DFT results

| compound | space group | functional | result |
|---|---|---|---|
| Mg12CuIn3 | P4/mmm, No. 123 | r2SCAN | mean Mg Bader volume 11.5 Å^3; mean Cu Bader volume 39.6 Å^3; mean In Bader volume 54.3 Å^3 |
| NbRh5Zn2 | I4/mmm | r2SCAN | formation enthalpy -0.5 eV atom⁻¹ |
| La2BiCuSe5 | Cmc21, No. 36 | r2SCAN shifted to the HSE06 gap + SOC | refractive index for 589 nm light polarised parallel to the a-axis 4.18; n_b(589 nm) 3.92; refractive index along the c axis at 589 nm 4.24 |
| MnPd14Ga | P4/mmm, No. 123 | r2SCAN | Mn 3d orbital occupancy per atom 5.4; occupied Mn 3d band centre relative to E_F -2.92 eV; Pd 4d orbital occupancy per atom 9.3; occupied Pd 4d band centre relative to E_F -2.57 eV; Ga 4s orbital occupancy per atom 1.2; occupied Ga 4s band centre relative to E_F -7.00 eV |